First-principles data

GaAl2PSb2 in P3m1, S substituting for P (next to 3 Al and 1 Ga), 1 in 6 by CAM-B3LYP → calculated widest gap in the density of states around EF 0.650 eV, calculated electronic gap between occupied and empty levels 0.000 eV
tetragonal ZnBa3N2O in P4/mmm, As-for-N substitution, sublattice concentration 1/8 by LAK → calculated widest gap in the density of states around EF 0.976 eV, calculated electronic gap between occupied and empty levels 0.976 eV
ScGe2TaO8 in I-4 by hybrid DFT (HSE06) → calculated widest gap in the density of states around EF 5.279 eV, calculated electronic gap between occupied and empty levels 5.279 eV
tetragonal Tl2MgSiTe4 in I-42m, neutral vacancy on the Si sublattice, supercell of 32 atoms by GW (G0W0@r²SCAN) → calculated widest gap in the density of states around EF 1.145 eV, calculated electronic gap between occupied and empty levels 1.145 eV